{"formula": "Pb4(BO3)2(SO4)", "sg": "P21/c", "xc": "RPBE", "formation energy [eV/atom]": -1.55}
{"formula": "Cu2 Rb2 S4 Ti1", "sg": "P42/mcm, No. 132", "xc": "r²SCAN+D3", "formation energy [eV/atom]": -1.24}
{"formula": "B3 Cd4 Lu1 O10", "sg": "Cm, No. 8", "xc": "vdW-DF-cx", "formation energy [eV/atom]": -2.09}
{"formula": "As2 U1", "sg": "P4/nmm, No. 129", "experimental value": "formation enthalpy -252 kJ/mol (298 K)", "xc": "GGA-PBE", "formation energy [eV/atom]": -0.67}